Calculated properties

- the transition state of the gas-phase oxygen transfer Rh(acac)(cod) + N2O → RhO(acac)(cod) + N2, singlet path; acac: acetylacetonate, cod: 1,5-cyclooctadiene: ωB97X-D3(BJ) (remark: spin-contaminated) imaginary frequency magnitude 652 cm^-1, q$_{Hirshfeld}$ (first reactant fragment) 0.39 e, first-reactant net spin population, absolute value 0.64
- Ge dangling bond with three Ge back-bonds in the near-interface region of Ge(001) covered by GeO$_{2}$, 0.9 Å into the Ge from interface 1, total charge 0, reaction: Ge-F + H2O → Ge-OH + HF: RPBE (remark: one path at one site in one model; not checked against measurements) ΔE$_{rxn}$ 0.12 eV
- interstitial C near the interface of SiO2 on the polar faces of 4H-SiC (model 3), 0.9 Å into the amorphous SiO2 from interface 1, the Si face, (0001), of 4H-SiC against SiO2, bonded to 1 C + 1 H at charge +2, bonded to 1 C + 1 H + 1 Si at charge -2: HSE06 (remark: one site in one model; the defect moves or rebonds away from this site; this method missed its lab check) C$\bar{1}$3 Fermi contact hyperfine constant A$_{iso}$ of the most spin-polarized atom, charge state +1 269.8 MHz
- alpha-quartz SiO2 in P3221, Ge on Si's site next to Zr on Si's site, net spin 0 μB at charge 0 and 1 μB at charge -1: r2SCAN (remark: the same atoms are lower as another defect; the pair isn't bound at some charges; from an extrapolated curve; such values missed their lab check) Franck–Condon energy E$_{FC}$ in final charge state -1, from the ground-state geometry of initial charge state 0 2.75 eV
- reaction Rh(cod)(Cp)* → Rh(Cp)* + cod* on Rh(100), cod: 1,5-cyclooctadiene: optB88-vdW//rev-vdW-DF2 (remark: this method puts whole depositions too far uphill) energy change of the surface reaction, each species adsorbed on its own -1.74 eV
- amorphous InGaZnO$_{4}$ with a low mass density of 4.75 g cm⁻³, H atom (neighbours Zn at 1.53 Å (which has 2 O); nearest O at 3.10 and 3.13 Å) at an O vacancy with one H 3.0 Å away (charge -1; as H on metal; the missing O was bonded to 2 In and 1 Zn; the metals nearest to the vacant site are In at 1.4 Å, In at 2.4 Å, Zn at 2.6 Å, Ga at 3.1 Å and In at 3.7 Å): HSE06 on r2SCAN geometries (remark: such values missed their lab check, which had only other elements; a learned potential made the glass; metals trap two of the electrons, and in HSE06 such forms are almost never as stable as charge +1) NQCC C_Q for ²H 0.074 MHz, EFG asymmetry parameter η 0.03
- Mo(110) + 0.5 ML O (3-fold hollow, 2×1), recoil ejection of Mo from the surface, out-of-plane outward kick to Mo, surface bonds 10 Mo-Mo and 2 Mo-O, 1.12 Å below the highest atom, 1.12 nm² cell, T 0 K: r2SCAN molecular dynamics (remark: this method missed its lab check on differences between elements' cohesive energies; it probably has to squeeze past another atom) minimum recoil kinetic energy needed to escape the surface 11.6 eV, threshold recoil energy normalized to the frozen-atom removal energy 1.27
- gas-phase H$_{2}$O activation by Mo(CH$_{2}$CHCHCH$_{2}$)$_{2}$ through oxidative addition to yield MoH(CH$_{2}$CHCHCH$_{2}$)$_{2}$(OH): transition-state theory with Eckart tunneling on PW6B95-D3(BJ)//ωB97X-D3(BJ) (remark: the same calculation in ωB97M-V missed its lab check on rates; needs a change of spin, so may be far slower; another path, which needs no crossing of spins, may set the rate; may be far slower at low pressure) log10 k (k in cm³ molecule⁻¹ s⁻¹, 100 °C, singlet path, high-pressure limit) -22.5, log10 k (k in cm³ molecule⁻¹ s⁻¹, 200 °C, singlet path, high-pressure limit) -20.9, log10 k (k in cm³ molecule⁻¹ s⁻¹, 300 °C, singlet path, high-pressure limit) -19.8, log10 k (k in cm³ molecule⁻¹ s⁻¹, 400 °C, singlet path, high-pressure limit) -18.9
- Ta4N3 in I4/mmm, Sn migration by the interstitial mechanism, vacancy-ordered rock-salt structure: r2SCAN net atomic charge of Sn from Bader analysis, lowest-energy state -0.70 e, magnetic moment of the tin atom in the minimum-energy configuration 0 Bohr magnetons, relaxation volume in the lowest-energy state 22.6 Å3, shortest Sn-Ta distance in the lowest-energy state 2.49 Å, shortest Sn-N distance in the lowest-energy state 3.01 Å
- gaseous SeH(SiMe3), name: hydrido(trimethylsilyl)selenium: binary-encounter-Bethe (BEB) theory on G0W0 levels//ωB97X-D3(BJ) (remark: this method missed its lab check) total electron ionization (EI) cross-section maximum 18.1 Å²
- β-Ga$_{2}$O$_{3}$ in C2/m, point defect Ta$_{Ga}$, charge +1, spin 1/2, on the Ga site with 6 O at a mean 2.00 Å, about Cs symmetry, nucleus: Ga with 4 O at 1.82 to 1.90 Å, 3.38 Å from the atom with the most spin: r2SCAN on HSE06 geometries (remark: sensitive to the k-mesh) ⁶⁹Ga quadrupole coupling constant 21.3 MHz, Voronoi spin population of the atom 0.002 electrons
- P-doped amorphous SiO2 (PSG) with eight Si atoms for every P atom (simulation cell Si$_{32}$P$_{4}$O$_{74}$), reaction P-O + HBr → P-Br + H-O of one molecule with one P-O bond, for cleavage of one typical 1.56 Å bond between the P under attack (bound to 4 O) and the departing O (bound to 1 P and 1 Si, bond angle 127°): r2SCAN+rVV10 (remark: this method missed its lab check on reaction energies; the glass is a bond-switching model) free energy change of the reaction at 25 °C with every gaseous species at 1 bar 1.24 eV, free energy change of the reaction at 400 °C with every gaseous species at 1 bar 1.81 eV, free energy change of the reaction at 900 °C with every gaseous species at 1 bar 2.53 eV